Simulation summary

We ran r2SCAN+rVV10 on the reaction SiPh(OMe)3 → SiPh(OMe)2* + OMe* (SiPh(OMe)3 = trimethoxy(phenyl)silane) on amorphous Al2O3 with 7.2 OH per nm² (2.22 nm² cell) (remark: one patch of a glass that a learned potential made; the slab has a lower form) and found that its Bader charge of the reacting Al atom at the transition state is 2.59 e and its Bader charge of the reacting Si atom at the transition state is 3.24 e.